Simulation summary

crystal  case  theory  remark  oxygen-17 quadrupolar coupling C_Q [MHz]
low-density amorphous structure of InGaZnO₄ at 5.53 grams per cubic centimetre  O atom (bonded to 2 In and 2 Zn at 1.91 to 2.25 Å), defect-free, quenched sample 1  LAK on r2SCAN geometries  such values missed their lab check; a learned potential made the glass; the sign means little, as η is near 1  -1.77
a-InGaZnO (In:Ga:Zn = 1:3:6)  O atom (bonded to 2 Ga and 1 Zn; to 1 In and 2 Ga without the defect; 3.66 Å from the defect) at interstitial H (charge -1; as a hydroxyl; nearest metals Zn at 2.4 Å, Zn at 2.4 Å, In at 2.6 Å, Zn at 2.7 Å and Zn at 2.7 Å)  LAK on r2SCAN geometries  such values missed their lab check; a learned potential made the glass; metals trap two of the electrons, and in HSE06 such forms are almost never as stable as charge +1  4.58